Computed values

According to ωB97X-D3(BJ), gaseous Si(vinyl)Cl2⁺ (singlet, cation of: dichloro(vinyl)silicon) has a q<sub>Hirshfeld</sub>(Si) of 0.62 e, a vinyl group Hirshfeld charge of 0.20 e and a net charge on each Cl atom from Hirshfeld population analysis of 0.09 e.
At the ωB97X-D3(BJ) level, gaseous SiCl2(PMe3)⁺ (doublet, cation of: dichloro(trimethylphosphine)silicon) shows a q<sub>Hirshfeld</sub>(Si) of 0.31 e, a net charge on each Cl atom from Hirshfeld population analysis of -0.03 e, a Hirshfeld charge on the trimethylphosphine ligand of 0.74 e, an integrated spin density on the Si atom (Hirshfeld partitioning) of 0.66, an unpaired spin population on each chlorine from Hirshfeld analysis of 0.11 and a Hirshfeld ρ<sub>spin</sub>(PMe3) of 0.13.
According to ωB97X-D3(BJ), gaseous SiFBr3 (name: tribromofluorosilane) has a q<sub>Hirshfeld</sub>(Si) of 0.35 e, a q<sub>Hirshfeld</sub>(F) of -0.18 e and a net charge on each Br atom from Hirshfeld population analysis of -0.06 e.
According to ωB97X-D3(BJ), gaseous SiCl2(OH)2 (name: dichlorodihydroxysilane) has a q<sub>Hirshfeld</sub>(Si) of 0.47 e, a net charge on each Cl atom from Hirshfeld population analysis of -0.12 e and a Hirshfeld charge per hydroxo ligand of -0.11 e.
According to ωB97X-D3(BJ), gaseous SiCl2(NH2)2 (name: diaminodichlorosilane) has a q<sub>Hirshfeld</sub>(Si) of 0.41 e, a net charge on each Cl atom from Hirshfeld population analysis of -0.14 e and a Hirshfeld fragment charge of each amide (NH2) ligand of -0.06 e.
According to ωB97X-D3(BJ), gaseous Si(NCO)2⁻ (doublet, anion of: bis(isocyanato)silicon) has a q<sub>Hirshfeld</sub>(Si) of -0.11 e, a Hirshfeld charge on each isocyanato ligand of -0.45 e, an integrated spin density on the Si atom (Hirshfeld partitioning) of 0.76 and a Hirshfeld spin population on each isocyanato ligand of 0.12.
According to ωB97X-D3(BJ), gaseous SiF(OMe)2⁻ (singlet, anion of: fluorodimethoxosilicon) has a q<sub>Hirshfeld</sub>(Si) of -0.01 e, a q<sub>Hirshfeld</sub>(F) of -0.30 e, a least positive Hirshfeld partial charge on a methoxide ligand of -0.35 e and a maximum Hirshfeld charge among the OMe ligands of -0.34 e.
At the ωB97X-D3(BJ) level, gaseous SiH2(AsH3)⁺ (doublet, rearranged, cation of: (arsine)dihydridosilicon) shows a q<sub>Hirshfeld</sub>(Si) of 0.43 e and an integrated spin density on the Si atom (Hirshfeld partitioning) of 0.07.
At the ωB97X-D3(BJ) level, gaseous Si(CF3)3 (name: tris(trifluoromethyl)silicon) shows a q<sub>Hirshfeld</sub>(Si) of 0.30 e, a Hirshfeld charge on each trifluoromethyl ligand of -0.10 e, an integrated spin density on the Si atom (Hirshfeld partitioning) of 0.77 and a Hirshfeld spin population on each trifluoromethyl ligand of 0.07.
According to ωB97X-D3(BJ), gaseous Si(NH3)⁻ (quartet, in loosely held pieces, anion of: amminesilicon) has a q<sub>Hirshfeld</sub>(Si) of -0.91 e and an integrated spin density on the Si atom (Hirshfeld partitioning) of 2.89.
At the ωB97X-D3(BJ) level, gaseous SiMe3(CH2Ph) (name: (benzyl)trimethylsilane) shows a q<sub>Hirshfeld</sub>(Si) of 0.39 e, a sum of Hirshfeld atomic charges within each CH3 ligand of -0.10 e and a Hirshfeld charge on the benzyl ligand of -0.10 e.
At the ωB97X-D3(BJ) level, gaseous SiF(OH)3 (name: fluorotrihydroxysilane) shows a q<sub>Hirshfeld</sub>(Si) of 0.59 e, a q<sub>Hirshfeld</sub>(F) of -0.20 e and a Hirshfeld charge per hydroxo ligand of -0.14 e.
According to ωB97X-D3(BJ), gaseous SiBr⁻ (triplet, anion of: bromosilylidyne radical) has a q<sub>Hirshfeld</sub>(Si) of -0.59 e, a q<sub>Hirshfeld</sub>(Br) of -0.41 e, an integrated spin density on the Si atom (Hirshfeld partitioning) of 1.83 and an integrated spin density on the Br atom (Hirshfeld partitioning) of 0.17.
According to ωB97X-D3(BJ), gaseous SiH3(NEt2) (name: (diethylamino)silane) has a q<sub>Hirshfeld</sub>(Si) of 0.33 e, a lowest Hirshfeld charge on a terminal H atom bonded to the central Si of -0.10 e, a highest net Hirshfeld charge among H atoms bonded only to the central Si of -0.08 e and a Hirshfeld charge of the diethylamido group of -0.07 e.
According to ωB97X-D3(BJ), gaseous SiI(OMe) (name: iodo(methoxo)silicon) has a q<sub>Hirshfeld</sub>(Si) of 0.28 e, a q<sub>Hirshfeld</sub>(I) of -0.16 e and a Hirshfeld charge on the methoxy ligand of -0.12 e.
According to ωB97X-D3(BJ), gaseous SiFClBr2⁺ (doublet, cation of: dibromochlorofluorosilane) has a q<sub>Hirshfeld</sub>(Si) of 0.49 e, a q<sub>Hirshfeld</sub>(F) of -0.12 e, a q<sub>Hirshfeld</sub>(Cl) of 0.07 e, a net charge on each Br atom from Hirshfeld population analysis of 0.28 e, an integrated spin density on the Si atom (Hirshfeld partitioning) of 0.01 and an integrated spin density on the F atom (Hirshfeld partitioning) of 0.00.